DFT results

bare Ta(110), Si atom (in H3NSi3; bonded to H and N, and to 2 Ta of the surface) of reacted trisilylamine (split into H3NSi3 (on Ta) and 6 × H (on Ta)), coverage 0.81 per nm²
functional: r2SCAN ΔSCF on r2SCAN+rVV10 geometries
remark: its lab check passed, but had no case like this; other products may be lower
core-level Si 2p3/2 binding energy (from the Fermi level, calibrated to one measured line): 99.44 eV

Si on Hf's site near the interface of HfO2/SiO2 on Si(001), 0.2 Å into the amorphous SiO2 from interface 3, the second interface of SiO2 with HfO2, at a site bonded to 6 O
functional: r²SCAN
remark: one site in one model; shallow levels aren't counted
stable charge across the gap of Si: 0.00 e

amorphous indium gallium zinc oxide with an atomic ratio of In:Ga:Zn = 5:1:3, In atom (bonded to 5 O at 2.07 to 2.25 Å), defect-free, melt-quenched sample 6
functional: LAK on r2SCAN geometries
remark: such values missed their lab check, which had only other elements; a learned potential made the glass
quadrupole coupling C_Q of ¹¹⁵In: -119 MHz

bimolecular gas-phase insertion step SiHCl + CuCl → Cu(SiHCl2)
functional: collision theory for hard spheres 5 Å across
remark: not checked against measurements; no saddle was found, and the real rate may be far lower; may be far slower at low pressure
log10 of an upper bound on the rate constant in cm³ molecule⁻¹ s⁻¹ (100 °C, high-pressure limit): -9.5
log10 of an upper bound on the rate constant in cm³ molecule⁻¹ s⁻¹ (200 °C, high-pressure limit): -9.4
log10 of an upper bound on the rate constant in cm³ molecule⁻¹ s⁻¹ (300 °C, high-pressure limit): -9.4
log10 of an upper bound on the rate constant in cm³ molecule⁻¹ s⁻¹ (400 °C, high-pressure limit): -9.3

wet-etch hydrolysis of the Si-O bond of Si(CH2OH)(OH)2-OSiH3 by water with H3PO4 as helper (cluster stand-in for a low-k film or silane monolayer), associative pathway, 3 additional explicit waters, etchant concentration 1 mol/L
functional: LC-ωPBE-D3(BJ)/SMD//B3LYP-D4
remark: this method missed its lab check; the change with temperature is unreliable
log10 of the Eyring rate per bond in s⁻¹ (80 °C, 1 mol/L of etchant): 0.6
log10 of the Eyring rate per bond in s⁻¹ (160 °C, 1 mol/L of etchant): 0.7

the gas-phase silylation InCl3 + Si2Cl6 → In(SiCl3)Cl2 + SiCl4
functional: ωB97X-D3(BJ)
In-Cl distance (reacting bond in the first reactant): 2.28 Å
In-Cl Mayer bond order (reacting bond in the first reactant): 1.06
Hirshfeld charge on the In in the first reactant: 0.67 e
Si-Si distance (reacting bond in the second reactant): 2.31 Å
Si-Si Mayer bond order (reacting bond in the second reactant): 0.90
Hirshfeld charge on the Si at the reaction site in the second reactant: 0.24 e

wurtzite AlN in P63mc, Si incorporated on the Al sublattice neighboring a N self-interstitial, charge +1, spin 1/2, about Cs symmetry, nucleus: Al with 4 N at 1.87 to 1.88 Å, 3.7 Å from the atom with the most spin, mean of 2 alike
functional: PBEsol on HSE06 geometries
remark: the isotropic part lacks core polarization
isotropic ²⁷Al hyperfine coupling a: 4.76 MHz
axial ²⁷Al hyperfine coupling b (A∥ = a + 2b): 0.60 MHz

oxygen vacancy near the GeO2/Ge(001) interface, 5.1 Å into the amorphous GeO2 from interface 2, total charge 0, reaction: Ge-Ge + HF → Ge-F + H-Ge
functional: r2SCAN+rVV10
remark: one path at one site in one model; may include a change elsewhere in the stack; not checked against measurements
energy of the initial state relative to the neutral site alone and HF in the gas: -0.68 eV
energy of the transition state relative to the neutral site alone and HF in the gas: 0.55 eV
energy of the final state relative to the neutral site alone and HF in the gas: -1.47 eV